First-principles data

zincblende ZnO with 4.17% Sc and 2.08% charge-compensating vacancies on the cation sublattice, zero external stress, random alloy modelled by one Zn₄₅Sc₂O₄₈ SQS; LDA (remark: not checked against measurements); energy relative to the wurtzite phase: 15.8 meV per formula unit
B1-structure GaN with O at an anion-site fraction of 12.5% and charge-compensating cation vacancies at a cation-site fraction of 4.17%, fully relaxed Ga₄₆N₄₂O₆ supercell; HSE06 on r²SCAN+rVV10 geometries (remark: the same calculation in r2SCAN+rVV10 missed its lab check); energy relative to the wurtzite phase: 830.4 meV per formula unit
Si-doped rocksalt Al₀.₇₅Sc₀.₂₅N with Si on 6.25% of cation sites and charge-compensating cation vacancies on 2.08%, zero external stress, random alloy modelled by one Al₃₂Sc₁₂Si₃N₄₈ SQS; r²SCAN (remark: the same calculation in r2SCAN+rVV10 missed its lab check); energy relative to the wurtzite phase: 225.8 meV per formula unit
h-BN-like bulk AlN (layers kept flat) with 16.7 cat.% B filling consecutive basal planes one at a time, fully relaxed Al₄₀B₈N₄₈ supercell; r²SCAN (remark: not checked against measurements); energy relative to the wurtzite phase: 375.5 meV per formula unit